DFT results

According to PBEsol ΔSCF on r²SCAN+rVV10 geometries, a surface Ir atom (bonded to 9 Ir, and to C of the adsorbate; 0.1 Å above the adsorbate-free surface's top heavy atom) beside the adsorbed product of the step Me* → CH2* + H* (earlier: Me is adsorbed alone) on clean (111) surface of iridium (coverage 0.98 × 10¹⁴ cm⁻²) (remark: the product may have lower forms) has an Ir 4f7/2 binding energy (referenced to the Fermi level, calibrated to one measured line) of 60.56 eV and an Ir 4f7/2 relative binding energy (substrate line set to zero) of -0.24 eV.